Simulation summary

At the r2SCAN meta-GGA level, NbAl3 [I4/mmm] (D022 structure, under a constant hydrostatic pressure of 4 GPa, in tension along [100], other stresses relaxed, stress and strain counted from the hydrostatic state) shows a lowest vibrational frequency of a small supercell strained 10% in tension (rigid translations removed, imaginary shown as negative) of 3.26 THz and a lowest vibrational frequency of a small supercell strained 12.5% in tension (rigid translations removed, imaginary shown as negative) of 2.65 THz.